Simulation summary

HSE06 hybrid DFT gives Ba2NCl (R-3m) a theoretical maximum bandgap in the neighbourhood of the Fermi energy of 1.945 eV and a theoretical energy separation between the highest filled and lowest empty states of 1.945 eV.
DFT-LDA gives a Ge(Bi) center in Ba2SrNBi (P2/m) (1 in every 6 substituted) a theoretical energy separation between the highest filled and lowest empty states of 0.000 eV.
r2SCAN meta-GGA predicts that a 2D slab of In4Se3S (remark: doubtful) has an electron affinity (EA) of 4.3 eV.
PET-MAD-S 1.6 (machine-learned potential) gives a Zn(In) center (site 1 of 3) in AuInBi (P3m1) (1 in every 12 substituted) a substitution energy E_sub of 0.2 eV.
MEAM (force field) predicts that the (100) surface of Pd7Ni5 (C2/m) (16.3 Å film) has a surface energy σ of 1.7 J m⁻².
AM05 gives MgRuO4 (P2/c) a theoretical band gap of 0.0 eV.
r2SCAN meta-GGA predicts that CrB-type ScSi has a near-Fermi-level density of states (DOS, window half-width ≈ 0.2 eV) of 0.483 states/eV per atom and a mean carrier speed at the Fermi energy of 4.621 10⁵ m/s.
r2SCAN meta-GGA gives the (10-11) surface of PbHfO3 (R-3) (13.9 Å film) a mean nearest-neighbour (NN) spacing of 2.064 angstrom, a separation of the film's two opposite outermost atomic planes of 13.12 angstrom and a shortest nearest-neighbor distance of 1.955 angstrom.